compound; symmetry; theory; result
SnNb4SiC2; P-6m2; r2SCAN; "EFG V_zz (Sn) -25.2 ×10²¹ V/m²; asymmetry parameter of the electric field gradient at Sn 0.00; EFG V_zz (Si) -4.96 ×10²¹ V/m²; asymmetry parameter of the electric field gradient at Si 0.00; EFG V_zz (C) 0.02 ×10²¹ V/m²"
Au3SiP7; P21/m; r2SCAN; "EFG V_zz (Si) -1.49 ×10²¹ V/m²; asymmetry parameter of the electric field gradient at Si 0.79"
GaRhNi2; P4/mmm; r2SCAN; "EFG V_zz (Ga) 2.93 ×10²¹ V/m²; asymmetry parameter of the electric field gradient at Ga 0.00; magnitude of the Ga quadrupole coupling constant 12.1 MHz; highest zero-field quadrupole resonance frequency of the Ga nuclei 6.05 MHz"
SnCu2La; Pmmn; r2SCAN; "EFG V_zz (La) 1.92 ×10²¹ V/m²; asymmetry parameter of the electric field gradient at La 0.76; magnitude of the La quadrupole coupling constant 9.58 MHz; highest zero-field quadrupole resonance frequency of the La nuclei 1.93 MHz; EFG V_zz (Cu) 5.29 ×10²¹ V/m²; asymmetry parameter of the electric field gradient at Cu 0.18"
Ga2AgMg3Y3; P-62m; r2SCAN; "EFG V_zz (Y) -5.09 ×10²¹ V/m²; asymmetry parameter of the electric field gradient at Y 0.74; EFG V_zz (Mg) 0.10 ×10²¹ V/m²; asymmetry parameter of the electric field gradient at Mg 0.42; magnitude of the Mg quadrupole coupling constant 0.462 MHz; highest zero-field quadrupole resonance frequency of the Mg nuclei 0.134 MHz"
SnGaCuS4; I-4; r2SCAN; "EFG V_zz (Cu) 1.38 ×10²¹ V/m²; asymmetry parameter of the electric field gradient at Cu 0.00; magnitude of the Cu quadrupole coupling constant 7.33 MHz; highest zero-field quadrupole resonance frequency of the Cu nuclei 3.66 MHz; EFG V_zz (Ga) 0.097 ×10²¹ V/m²; asymmetry parameter of the electric field gradient at Ga 0.00"
Sr3YCrO6; R-3c; r2SCAN+U; "EFG V_zz (Cr) -0.31 ×10²¹ V/m²; asymmetry parameter of the electric field gradient at Cr 0.00; magnitude of the Cr quadrupole coupling constant 1.14 MHz; highest zero-field quadrupole resonance frequency of the Cr nuclei 0.569 MHz; EFG V_zz (O) 3.32 ×10²¹ V/m²; asymmetry parameter of the electric field gradient at O 0.41"
ScRbSiSe4; P21/m; r2SCAN+rVV10; "EFG V_zz (Rb) 2.44 ×10²¹ V/m²; asymmetry parameter of the electric field gradient at Rb 0.49; magnitude of the Rb quadrupole coupling constant 7.87 MHz; highest zero-field quadrupole resonance frequency of the Rb nuclei 4.09 MHz; EFG V_zz (Sc) -3.10 ×10²¹ V/m²; asymmetry parameter of the electric field gradient at Sc 0.74"
GaTl2KI4; P2/m; r2SCAN+rVV10; "EFG V_zz (K) -0.25 ×10²¹ V/m²; asymmetry parameter of the electric field gradient at K 0.79; magnitude of the K quadrupole coupling constant 0.360 MHz; highest zero-field quadrupole resonance frequency of the K nuclei 0.198 MHz; EFG V_zz (Ga) 0.188 ×10²¹ V/m²; asymmetry parameter of the electric field gradient at Ga 0.04"
TiPd5Ag2; I4/mmm; r2SCAN; "EFG V_zz (Ti) -0.69 ×10²¹ V/m²; asymmetry parameter of the electric field gradient at Ti 0.00; magnitude of the Ti quadrupole coupling constant 4.09 MHz; highest zero-field quadrupole resonance frequency of the Ti nuclei 0.877 MHz; EFG V_zz (Ag) -0.49 ×10²¹ V/m²; asymmetry parameter of the electric field gradient at Ag 0.00"
NiCs2Br5; I4mm; r2SCAN+U+rVV10; "EFG V_zz (Cs) 5.15 ×10²¹ V/m²; asymmetry parameter of the electric field gradient at Cs 0.05; magnitude of the Cs quadrupole coupling constant 0.427 MHz; highest zero-field quadrupole resonance frequency of the Cs nuclei 0.092 MHz; EFG V_zz (Ni) 3.15 ×10²¹ V/m²; asymmetry parameter of the electric field gradient at Ni 0.00"
SrCa4Zn; P4/mmm; r2SCAN; "EFG V_zz (Sr) -2.73 ×10²¹ V/m²; asymmetry parameter of the electric field gradient at Sr 0.00; magnitude of the Sr quadrupole coupling constant 20.1 MHz; highest zero-field quadrupole resonance frequency of the Sr nuclei 3.35 MHz; EFG V_zz (Zn) 0.20 ×10²¹ V/m²; asymmetry parameter of the electric field gradient at Zn 0.00"
TiLi2Cl6; R-3; r2SCAN+rVV10; "EFG V_zz (Li) -0.007 ×10²¹ V/m²; asymmetry parameter of the electric field gradient at Li 0.00; magnitude of the Li quadrupole coupling constant 0.0065 MHz; highest zero-field quadrupole resonance frequency of the Li nuclei 0.0032 MHz; EFG V_zz (Ti) 0.055 ×10²¹ V/m²; asymmetry parameter of the electric field gradient at Ti 0.00"
K2NiF4-type rubidium tetrachlorocadmate; -; r2SCAN+rVV10; "EFG V_zz (Rb) -1.49 ×10²¹ V/m²; asymmetry parameter of the electric field gradient at Rb 0.00; magnitude of the Rb quadrupole coupling constant 4.80 MHz; highest zero-field quadrupole resonance frequency of the Rb nuclei 2.40 MHz; EFG V_zz (Cd) -3.44 ×10²¹ V/m²; asymmetry parameter of the electric field gradient at Cd 0.00"
Pb4MnSb3O13; Cm; r2SCAN+U; "EFG V_zz (Mn) -6.84 ×10²¹ V/m²; asymmetry parameter of the electric field gradient at Mn 0.04; magnitude of the Mn quadrupole coupling constant 54.6 MHz; highest zero-field quadrupole resonance frequency of the Mn nuclei 16.4 MHz"
Ba2Zn2P2O11Te; P21/c; r2SCAN; "EFG V_zz (Te) -51.2 ×10²¹ V/m²; asymmetry parameter of the electric field gradient at Te 0.37"
MoPaNa2O6; C2/m; r2SCAN; "EFG V_zz (Na) -0.48 ×10²¹ V/m²; asymmetry parameter of the electric field gradient at Na 0.02; magnitude of the Na quadrupole coupling constant 1.20 MHz; highest zero-field quadrupole resonance frequency of the Na nuclei 0.602 MHz; EFG V_zz (Mo) 2.39 ×10²¹ V/m²; asymmetry parameter of the electric field gradient at Mo 0.60"
CuZr2La; P4mm; r2SCAN; "EFG V_zz (La) -21.6 ×10²¹ V/m²; asymmetry parameter of the electric field gradient at La 0.00; magnitude of the La quadrupole coupling constant 108 MHz; highest zero-field quadrupole resonance frequency of the La nuclei 23.1 MHz; EFG V_zz (Cu) -2.53 ×10²¹ V/m²; asymmetry parameter of the electric field gradient at Cu 0.00"
Rh3Sb; Pm-3m; r2SCAN; "EFG V_zz (Rh) -4.95 ×10²¹ V/m²; asymmetry parameter of the electric field gradient at Rh 0.00; EFG V_zz (Sb) 0.00 ×10²¹ V/m²"
YGdO2; R-3m; r2SCAN; "EFG V_zz (Gd) -52.5 ×10²¹ V/m²; asymmetry parameter of the electric field gradient at Gd 0.01; magnitude of the Gd quadrupole coupling constant 1612 MHz; highest zero-field quadrupole resonance frequency of the Gd nuclei 806 MHz; EFG V_zz (Y) 10.4 ×10²¹ V/m²; asymmetry parameter of the electric field gradient at Y 0.01"
NiTaCs2S4; Fddd; r2SCAN+rVV10; "EFG V_zz (S) 4.34 ×10²¹ V/m²; asymmetry parameter of the electric field gradient at S 0.16; magnitude of the S quadrupole coupling constant 7.28 MHz; highest zero-field quadrupole resonance frequency of the S nuclei 3.65 MHz"
Sn5Mg4; I4/mmm; r2SCAN; "EFG V_zz (Mg) 0.14 ×10²¹ V/m²; asymmetry parameter of the electric field gradient at Mg 0.17; magnitude of the Mg quadrupole coupling constant 0.668 MHz; highest zero-field quadrupole resonance frequency of the Mg nuclei 0.199 MHz"
Sn2ScTlCl8; P-1; r2SCAN+rVV10; "EFG V_zz (Sn) -14.3 ×10²¹ V/m²; asymmetry parameter of the electric field gradient at Sn 0.41"
RuCr6Si; Pm-3; r2SCAN; "EFG V_zz (Cr) -2.92 ×10²¹ V/m²; asymmetry parameter of the electric field gradient at Cr 0.19; magnitude of the Cr quadrupole coupling constant 10.6 MHz; highest zero-field quadrupole resonance frequency of the Cr nuclei 5.33 MHz; EFG V_zz (Ru) 5.54 ×10²¹ V/m²; asymmetry parameter of the electric field gradient at Ru 0.00"
α-cadmium indium selenide; -; r2SCAN+rVV10; "EFG V_zz (Cd) 0.40 ×10²¹ V/m²; asymmetry parameter of the electric field gradient at Cd 0.00; EFG V_zz (In) 2.27 ×10²¹ V/m²; asymmetry parameter of the electric field gradient at In 0.51; magnitude of the In quadrupole coupling constant 42.3 MHz; highest zero-field quadrupole resonance frequency of the In nuclei 6.91 MHz"
Bi2Sn2RbCs; P3m1; r2SCAN+rVV10; "EFG V_zz (Cs) -7.63 ×10²¹ V/m²; asymmetry parameter of the electric field gradient at Cs 0.00; magnitude of the Cs quadrupole coupling constant 0.633 MHz; highest zero-field quadrupole resonance frequency of the Cs nuclei 0.136 MHz; EFG V_zz (Rb) -2.26 ×10²¹ V/m²; asymmetry parameter of the electric field gradient at Rb 0.00"
BaLu2CoO5; Pnma; r2SCAN+U; "EFG V_zz (Ba) 10.1 ×10²¹ V/m²; asymmetry parameter of the electric field gradient at Ba 0.23; magnitude of the Ba quadrupole coupling constant 57.8 MHz; highest zero-field quadrupole resonance frequency of the Ba nuclei 29.1 MHz; EFG V_zz (Co) 10.1 ×10²¹ V/m²; asymmetry parameter of the electric field gradient at Co 0.53"
MgCuFrSe2; Cmme; r2SCAN+rVV10; "EFG V_zz (Mg) 0.63 ×10²¹ V/m²; asymmetry parameter of the electric field gradient at Mg 0.55; magnitude of the Mg quadrupole coupling constant 3.02 MHz; highest zero-field quadrupole resonance frequency of the Mg nuclei 0.861 MHz; EFG V_zz (Se) 5.64 ×10²¹ V/m²; asymmetry parameter of the electric field gradient at Se 0.62"
CuPd3Ca2Ge4; P-4m2; r2SCAN; "EFG V_zz (Ca) 0.92 ×10²¹ V/m²; asymmetry parameter of the electric field gradient at Ca 0.20; magnitude of the Ca quadrupole coupling constant 0.903 MHz; highest zero-field quadrupole resonance frequency of the Ca nuclei 0.193 MHz; EFG V_zz (Cu) 1.05 ×10²¹ V/m²; asymmetry parameter of the electric field gradient at Cu 0.00"
GaInTlBr3; P21/m; r2SCAN+rVV10; "EFG V_zz (Tl) -4.89 ×10²¹ V/m²; asymmetry parameter of the electric field gradient at Tl 0.11; EFG V_zz (In) -6.95 ×10²¹ V/m²; asymmetry parameter of the electric field gradient at In 0.52; magnitude of the In quadrupole coupling constant 130 MHz; highest zero-field quadrupole resonance frequency of the In nuclei 21.2 MHz"
Zn2ZrMg; P4/mmm; r2SCAN; "EFG V_zz (Mg) 1.87 ×10²¹ V/m²; asymmetry parameter of the electric field gradient at Mg 0.00; magnitude of the Mg quadrupole coupling constant 9.00 MHz; highest zero-field quadrupole resonance frequency of the Mg nuclei 2.70 MHz; EFG V_zz (Zr) -9.46 ×10²¹ V/m²; asymmetry parameter of the electric field gradient at Zr 0.00"
RuRb3O5; P3121; r2SCAN; "EFG V_zz (Ru) -24.2 ×10²¹ V/m²; asymmetry parameter of the electric field gradient at Ru 0.84; magnitude of the Ru quadrupole coupling constant 269 MHz; highest zero-field quadrupole resonance frequency of the Ru nuclei 73.0 MHz"